Simulation summary

SiC [F-43m], recoiling C atom, bonded to 4 Si, 184-atom cell at 0 K, kicked about 3° off [-1-1-1], 3° from pointing at a bonded neighbour, on a line that passes 0.1 Å from the Si atom 1.9 Å ahead
functional: r2SCAN molecular dynamics
maximum displacement of the primary knock-on atom after a recoil of 35.7 eV: 1.74 Å
maximum displacement of the primary knock-on atom after a recoil of 42.8 eV: 1.91 Å
maximum displacement of the primary knock-on atom after a recoil of 46.9 eV: 2.04 Å
maximum displacement of the primary knock-on atom after a recoil of 51.4 eV: 3.10 Å

aluminium nitride [P63mc], Al knock-on, wurtzite structure, bonded to 4 N, 192-atom cell at 0 K, kicked along [-0.7 1 -0.3 0.12], 50° from pointing at a bonded neighbour, on a line that passes 0.8 Å from the Al atom 3.0 Å ahead
functional: r2SCAN molecular dynamics
maximum displacement of the primary knock-on atom after a recoil of 35.7 eV: 3.15 Å
maximum displacement of the primary knock-on atom after a recoil of 39.1 eV: 4.33 Å
maximum displacement of the primary knock-on atom after a recoil of 42.8 eV: 4.00 Å

carbon [Fd-3m], C knock-on, primary knock-on atom with 4 bonds to carbon, 0 K simulation cell of 184 atoms, launched roughly 3° off [-1-1-1] and 69° from head-on toward a bonded neighbor, launch line passing 0.2 Å from the carbon atom 4.6 Å ahead
functional: r2SCAN molecular dynamics
maximum displacement of the primary knock-on atom after a recoil of 11.9 eV: 1.01 Å
maximum displacement of the primary knock-on atom after a recoil of 14.3 eV: 1.14 Å
maximum displacement of the primary knock-on atom after a recoil of 17.2 eV: 1.29 Å
maximum displacement of the primary knock-on atom after a recoil of 20.6 eV: 1.46 Å
maximum displacement of the primary knock-on atom after a recoil of 24.8 eV: 1.69 Å
maximum displacement of the primary knock-on atom after a recoil of 29.7 eV: 2.12 Å

hafnium dioxide, O knock-on, monoclinic baddeleyite structure, axes a < b < c, β = 99°, bonded to 3 Hf, 192-atom cell at 0 K, kicked along [-1 -0.35 0.36], 68° from pointing at a bonded neighbour, on a line that passes 0.8 Å from the Hf atom 3.5 Å ahead
functional: r2SCAN molecular dynamics
maximum displacement of the primary knock-on atom after a recoil of 11.9 eV: 2.04 Å
maximum displacement of the primary knock-on atom after a recoil of 14.3 eV: 2.16 Å
maximum displacement of the primary knock-on atom after a recoil of 17.2 eV: 2.28 Å
maximum displacement of the primary knock-on atom after a recoil of 20.6 eV: 2.40 Å
maximum displacement of the primary knock-on atom after a recoil of 24.8 eV: 2.57 Å
maximum displacement of the primary knock-on atom after a recoil of 29.7 eV: 2.82 Å

ordered Si0.5Ge0.5 [F-43m], Ge knock-on, T = 0 K, 144 atoms, CN = 4 (Si), initial velocity along [1 0.08 0.09], 55° off the PKA→bonded neighbor vector, impact parameter b = 1.4 Å to Si 4.4 Å ahead
functional: r2SCAN molecular dynamics
maximum displacement of the primary knock-on atom after a recoil of 18.8 eV: 4.31 Å
maximum displacement of the primary knock-on atom after a recoil of 20.6 eV: 5.96 Å

aluminium oxide, Al knock-on, corundum phase, 190 atoms, 0 K, recoil atom 6-fold coordinated by O, initial velocity at ≈3° to [11-20] and 29° to the vector toward a coordinating atom, along a line passing 0.2 Å from the Al atom 4.8 Å in front
functional: r2SCAN molecular dynamics
maximum displacement of the primary knock-on atom after a recoil of 11.9 eV: 1.11 Å
maximum displacement of the primary knock-on atom after a recoil of 17.2 eV: 1.70 Å
maximum displacement of the primary knock-on atom after a recoil of 20.6 eV: 1.85 Å
maximum displacement of the primary knock-on atom after a recoil of 24.8 eV: 1.98 Å
maximum displacement of the primary knock-on atom after a recoil of 29.7 eV: 2.11 Å
maximum displacement of the primary knock-on atom after a recoil of 35.7 eV: 2.24 Å

elemental silicon [Fd-3m], Si knock-on, T = 0 K, 144 atoms, CN = 4 (Si), initial velocity along [1 -0.62 0.12], 43° off the PKA→bonded neighbor vector, impact parameter b = 1.0 Å to Si 3.7 Å ahead
functional: r2SCAN molecular dynamics
maximum displacement of the primary knock-on atom after a recoil of 6.91 eV: 1.89 Å
maximum displacement of the primary knock-on atom after a recoil of 8.29 eV: 2.25 Å
maximum displacement of the primary knock-on atom after a recoil of 9.95 eV: 2.63 Å
maximum displacement of the primary knock-on atom after a recoil of 11.9 eV: 2.95 Å
maximum displacement of the primary knock-on atom after a recoil of 14.3 eV: 3.29 Å
maximum displacement of the primary knock-on atom after a recoil of 15.7 eV: 3.55 Å

magnesia [Fm-3m], O knock-on, primary knock-on atom with 6 bonds to magnesium, 0 K simulation cell of 184 atoms, launched roughly 3° off [111] and 53° from head-on toward a bonded neighbor, launch line passing 0.2 Å from the magnesium atom 3.6 Å ahead
functional: r2SCAN molecular dynamics
maximum displacement of the primary knock-on atom after a recoil of 35.7 eV: 2.55 Å
maximum displacement of the primary knock-on atom after a recoil of 42.8 eV: 2.64 Å
maximum displacement of the primary knock-on atom after a recoil of 51.4 eV: 2.72 Å
maximum displacement of the primary knock-on atom after a recoil of 61.6 eV: 2.80 Å
maximum displacement of the primary knock-on atom after a recoil of 67.5 eV: 3.19 Å
maximum displacement of the primary knock-on atom after a recoil of 74 eV: 3.19 Å

silicon dioxide, Si knock-on, α-quartz form, 0 K, 180-atom system, knock-on in the [0.5 0.5 -1 -0.51] direction of an atom with 4 bonded O neighbours, aimed 36° away from one, initial line of flight missing the O site 3.4 Å ahead by 0.7 Å
functional: r2SCAN molecular dynamics
maximum displacement of the primary knock-on atom after a recoil of 39.1 eV: 3.44 Å
maximum displacement of the primary knock-on atom after a recoil of 42.8 eV: 4.20 Å